## beta-Ga2O3 (C2/m), Ag on Ga's site, charge +1, spin 1/2, on the Ga site with 6 O at a mean 2.00 Å, about C1 symmetry, nucleus: O with 2 Ga at 1.85 to 1.95 Å and 1 Ag at 2.15 Å, with the most spin
HSE06 results
isotropic hyperfine interaction with the oxygen-17 nucleus: -66.3 MHz
electron–nuclear dipolar coupling constant T for ¹⁷O (A∥ = A_iso + 2T): -57.1 MHz
¹⁷O nuclear quadrupole coupling e²Qq/h: 7.01 MHz
asymmetry parameter η: 0.69
integrated spin magnetization in the atom's Voronoi volume: 0.348 electrons
integrated s spin density inside the atomic PAW sphere: 0.010 electrons